First-principles data

wurtzite AlN in P63mc, Mg on Al's site next to Y on Al's site, charge 0, spin 1/2, about Cs symmetry, nucleus: Al with 4 N at 1.87 to 1.90 Å, 4.52 Å from the atom with the most spin, mean of 2 alike
functional: PBEsol on HSE06 geometries
remark: the sign means little, as η is near 1
quadrupole coupling eQVzz/h of ²⁷Al: -1.97 MHz

the reaction cyclo[C(CC)CHCHCHCH]* → CHCHCHCHCCC* on Mo(110) precovered with 10.7 O per nm², 1.12 nm² cell
functional: rev-vdW-DF2
remark: not checked against measurements; the layer rearranges into a higher form than its reference, and a lower one may exist; the layer has a lower arrangement that the search missed
reaction energy (each species adsorbed separately): 0.55 eV

the aqueous cleavage of the Ti-O bond of Ti(OH)2F-OTi(OH)3 (a cluster model of TiO2) by HF2⁻, 3 further explicit waters, etchant at 1 mol/L, a path on which the metal first binds the new group
functional: ωB97M-V/SMD//B3LYP-D4
remark: this method missed its lab check; the metal has fewer neighbors than in many solids, so may react far more easily than its film; the metal may hold too few waters; ωB97M-V's barriers on metals are below measured ones; forms with a further bridge, which can be much lower, were left out
gas-phase electronic part of the Gibbs energy barrier at 25 °C: 27.4 kJ/mol
continuum solvation part of the Gibbs energy barrier at 25 °C: 17.0 kJ/mol
zero-point part of the Gibbs energy barrier at 25 °C: 6.0 kJ/mol
thermal enthalpy part of the Gibbs energy barrier at 25 °C: -3.8 kJ/mol
entropic (-TΔS) part of the Gibbs energy barrier at 25 °C: 7.6 kJ/mol

SrTiO₃-based perovskite alloy with 1 Na on the Sr sublattice and 1 Ta on the Ti sublattice per 8 formula units, single SQS, zero stress, space group Cm, pseudocubic a ≤ b ≤ c
functional: GGA-PBEsol
remark: not checked against measurements; omits the quantum motion that keeps real SrTiO3 non-polar; includes local shifts around the defects
mean polar displacement of Ti along a: 0.060 Å
mean polar displacement of Ti along b: 0.063 Å
mean polar displacement of Ti along c: 0.063 Å

cluster of 4 Nb atoms on pristine, unpassivated wurtzite ZnO(10-10), minimum-energy configuration found, non-reacted with the surface
functional: r2SCAN+rVV10
remark: this method missed its lab check; rests on an intact structure that is metastable against reacting with the surface; the flat form isn't level
binding energy per atom against isolated adatoms (positive if bound): 1.39 eV
energy to detach one atom as an isolated adatom: 1.60 eV
energy per atom relative to the bulk metal: 1.94 eV
binding energy per atom against free atoms (positive if bound): 4.82 eV
energy to split into adsorbed clusters of 2 and 2 atoms: 1.26 eV

Al3Ir in P63/mmc, free-standing 0.46 nm thick (10-10) film, 4 atomic layers, both faces Al-terminated, 300 K, current along [1-210]
functional: RPBE on rescaled r2SCAN geometries
remark: not checked against measurements; partly reconstructed from the ideal cut
ballistic conductance per width (Fermi level shifted by -0.2 eV): 3.89 G₀/nm
ballistic conductance per width (Fermi level shifted by -0.1 eV): 3.60 G₀/nm
ballistic conductance per width (Fermi level shifted by +0.1 eV): 3.46 G₀/nm
ballistic conductance per width (Fermi level shifted by +0.2 eV): 3.16 G₀/nm

gaseous GaMe2(NMe2), name: (dimethylamido)dimethylgallium
functional: binary-encounter-Bethe (BEB) theory on G0W0 levels//ωB97X-D3(BJ)
remark: not checked against measurements
total electron-impact ionization cross section at 70 eV: 18.5 Å²
total electron-impact ionization cross section at 100 eV: 18.0 Å²
total electron-impact ionization cross section at 200 eV: 14.4 Å²
total electron-impact ionization cross section at 500 eV: 8.67 Å²
total electron-impact ionization cross section at 1000 eV: 5.35 Å²

[CH3][N]1[SiH]2[N]([CH3])[C]12[CH3] adsorbed on Ni/Si-terminated NiSi(010) (axes b < a < c)
functional: detailed balance with unit sticking on rev-vdW-DF2
remark: this method missed its lab check on binding energies; a pose with a barely broken bond is lower; some starts fell apart, so it may be short-lived
log10 of the desorption rate constant in s⁻¹ (200 °C): -12.7
log10 of the desorption rate constant in s⁻¹ (300 °C): -6.7
log10 of the desorption rate constant in s⁻¹ (400 °C): -2.6

amorphous In-Ga-Zn oxide (In:Ga:Zn = 5:1:3), Ga atom (neighbours O at 1.82, 1.85, 1.85 and 2.00 Å; nearest metal Zn at 2.83 Å; 1.77 Å from the defect) at an O vacancy (charge +2; the missing O was bonded to 1 In, 1 Ga and 1 Zn; nearest metals Ga at 1.8 Å, Zn at 2.1 Å, In at 2.4 Å, Zn at 3.3 Å and In at 3.4 Å)
functional: r2SCAN ΔSCF
remark: not checked against measurements; a learned potential made the glass; without the cell's charged background, about 0.2 eV higher per unit of positive charge
core-level Ga 2p binding-energy shift (relative to its element's mean in the defect-free film): 0.35 eV

calcium-doped GaAs (F-43m) with a dopant concentration of 6.9×10²⁰ atoms/cm³ (3.12% of the gallium replaced), neutral dopants on a regular lattice, r2SCAN cell of the dopant-free crystal, SOC off
functional: r²SCAN
remark: not checked against measurements
shift on doping of the lowest level into which the valence band edge splits: -0.553 eV
spectral weight of the lowest level into which the valence band edge splits: 8 %
shift on doping of the second-lowest level into which the valence band edge splits: 0.059 eV
spectral weight of the second-lowest level into which the valence band edge splits: 90 %

VSi₂ in P6₂22, unsupported (10-11) film with a thickness of 0.41 nm, made, 9-layer slab, Si-terminated on both sides, outermost Si–Si interlayer spacing 0.60 Å before relaxation, transport along [1-210] at 300 K
functional: RPBE on rescaled r2SCAN geometries
remark: not checked against measurements
ballistic conductance per width: 2.08 G₀/nm
ballistic conductance per cross-sectional area: 0.390 ×10¹⁵ S/m²
ratio to the bulk's ballistic conductance per area: 0.936
ratio to the bulk's conductivity (at the same constant relaxation time): 1.17
share of the ballistic conductance in the majority spin channel: 53 %

single phosphorus atom on the (10-10) face of ruthenium
functional: GGA-PBEsol
remark: not checked against measurements
adsorption energy from the free atom (negative if bound): -6.562 eV

the aqueous cleavage of the Si-Si bond of Si(SiH3)F2-SiH3 (a cluster model of silicon) by OH⁻, 1 further explicit water, etchant at 1 mol/L, associative path
functional: LC-ωPBE-D3(BJ)/SMD//B3LYP-D4
remark: this method missed its lab check; with so few waters the separated reactants lie too high, so the etchant seems too reactive
Gibbs energy of the reactant complex relative to the separated reactants (25 °C): 30.5 kJ/mol
Gibbs energy of the intermediate relative to the separated reactants (adduct, 25 °C): -83.1 kJ/mol
Gibbs energy of the second transition state relative to the separated reactants (Si-Si breaks and H transfer, 25 °C): -27.3 kJ/mol
Gibbs energy of the product complex relative to the separated reactants (25 °C): -182.5 kJ/mol

hydroxylated anatase TiO₂(001) at a terminal OH coverage of 4.7 nm⁻², surface O atom (bonded to 2 Ti, and to Ti of the adsorbate; 1.1 Å below the adsorbate-free surface's top heavy atom) beside the adsorbed product of the step O-TiBr3* + H2O → O-TiBr2(OH)* + HBr (earlier: TiBr4 binds at O-H and loses Br as HBr), θ = 0.78 nm⁻²
functional: r2SCAN+rVV10
remark: the real surface's full reconstruction is left out; the product may have lower forms
shortest bond length O-Ti: 1.86 Å
longest bond length O-Ti: 2.09 Å
bond length O-Ti (to the adsorbate): 1.97 Å

gas-phase dissociation LaCl2(NHtBu) → LaCl(NHtBu) + Cl
functional: ωB97M-V//ωB97X-D3(BJ)
remark: not checked against measurements
bond dissociation energy at 0 K: 5.44 eV

c-In₂O₃, Si–Ti complex (Si_In–Ti_In), charge +2, C1 symmetry, local vibrational mode: the 4th highest of 5 found about its light atoms, mostly of atoms other than the defect's Si
functional: r²SCAN
share of the mode's kinetic energy (on an O 1.70 Å from the defect's Si): 0.27
share of the mode's kinetic energy (on a nearby O, the highest in share of 3 such): 0.18
share of the mode's kinetic energy (on an O 1.69 Å from the defect's Si, the higher in share of 2 such): 0.13
share of the mode's kinetic energy (on the defect's Si): 0.09
share of the mode's kinetic energy (on a nearby O, the 2nd highest in share of 3 such): 0.08
share of the mode's kinetic energy (on an O 1.68 Å from the defect's Si): 0.05